Calculated properties

According to HSE06 ΔSCF on r²SCAN+rVV10 geometries, a surface Hf atom (bonded to 5 O and N, and to F of the adsorbate; 1.2 Å below the adsorbate-free surface's top heavy atom; one of 2 alike) beside reacted MoF6 (split into F5Mo (on O) and F (on Hf)) on aminated monoclinic HfO2(001) slab with 3.8 NH2 and 3.8 OH per nm², both in bridge sites (coverage 0.95 per nm²) (remark: its lab check passed, but had no case like this; the surface is metastable, as it has a lower form; other products may be lower; less sure for a transition metal in a compound) has a core-level Hf 4f7/2 binding-energy shift (relative to the substrate's own line) of -0.12 eV.